Calculated properties

1. BaTi30Mo6N39 in #162: r2SCAN surface energy of the most stable facet and termination 0.60 J/m^2, work function of the most stable termination of the lowest-energy surface 2.69 eV
2. AlB2-type ScB2 in P6/mmm: r2SCAN calculated E_gap 0.00 eV; vs measured: band gap 0 eV (a metal, no gap)
3. Zr2Ag2Al (312) in #127: r2SCAN (remark: perhaps lowered by a distortion) surface energy γ 1.42 J/m^2
4. Sb3AsS4Br4 in #1: HSE06 calculated E_gap 2.42 eV
5. Li2(NH3)2Te in C2/m: vdW-DF3-opt2 E_f -0.52 eV per atom
6. KYO2 in #194: HSE06 calculated E_gap 5.72 eV
7. ordered Sc2Se0.5S2.5 (11-2) in #12: r2SCAN valence band maximum below the vacuum level 5.77 eV
8. Sc5Hg2B8 in #71: r2SCAN atomic volume 12.1 Å^3/atom
9. Li11Ti24N36 in #65, H interstitial defect: r2SCAN binding energy Eb of one inserted H atom 1.44 eV, effective volume of one added hydrogen atom 2.2 Å^3, Δμ_tot of the cell upon incorporation of a single H atom 0.00 Bohr magnetons
10. Y16ZnSi11 in P-4, dilute Zn solute: r2SCAN dopant solution energy 0.42 eV, dopant ΔH_sol at saturation 0.89 eV, impurity relaxation volume Ω_rel 1.3 Å^3
11. YB3O6 in #72, H interstitial defect: derived from HSE06, and from the study of a defect (r2SCAN, against HSE06's band edges) defect formation energy of hydrogen in the +1 charge state at the hydrogen donor transition level 2.00 eV
12. rock-salt SnTe in Fm-3m: HSEsol calculated min. direct gap 0.07 eV, ρ 6.59 g/cc, E_hull (compound itself excluded from the hull) -51 meV per atom; vs measured: band gap 0.18 eV, density 6.407 g/cm³ (cubic, polycrystal, main phase of sintered pellet with SnO2 and Te, powder XRD Rietveld)
13. SnWO4 in #62: HSE06 calculated min. direct gap 4.00 eV, calculated fundamental gap including spin–orbit effects 3.92 eV; vs measured: SnWO4 (β (cubic), P213): band gap 2.7 eV (direct, approximate); SnWO4 (β, P213): optical gap 2.91 eV (powder, microcubes)
14. TlSr2La4Hf10Se6S20 in #12: r2SCAN ρ 5.82 g/cc, E_hull (compound itself excluded from the hull) 1 meV per atom, atomization energy per atom 5.66 eV per atom, density of states at the Fermi energy 0.27 per eV per atom
15. ordered InSb0.25As0.25P0.5 in #5: r2SCAN+rVV10 atomic volume 28.2 Å^3/atom
16. Ge4Se7F2 in C2: HSE06 calculated E_gap 2.03 eV
17. LiFe2InGa2O8 in P2/m: r2SCAN+U highest magnetic moment on any atom 3.70 Bohr magnetons, net magnetization 0.00 T, energetic preference for ferromagnetism over the lowest-lying alternative ordering -96.6 meV per magnetic atom
18. ordered Sr0.5Ca0.5UO4 in #12: r2SCAN ρ 7.65 g/cc, E_hull (compound itself excluded from the hull) 6 meV per atom, atomization energy per atom 6.59 eV per atom
19. Ta2O3(OH)4·5H2O (001) in #5: r2SCAN+rVV10 (remark: from the mean of two faces 0.4 eV apart) VBM depth below vacuum (semi-local functional) 7.38 eV, E_vac − E_CBM (semilocal DFT) 3.05 eV
20. chalcopyrite BeSiP2: r2SCAN net magnetization 0.00 μ_B/atom
21. Ti4Fe3Co in R-3m, (01-12) surface: r2SCAN electron work function 3.61 eV
22. Li5Sr3CuSi3O12 in #4: r2SCAN E_f -2.75 eV per atom
23. Ba2PtH4 (116) in #139: r2SCAN+rVV10 surface energy γ 0.70 J/m^2
24. Sc2Se3 in R-3m: r2SCAN+D4 atomic volume 24.3 Å^3/atom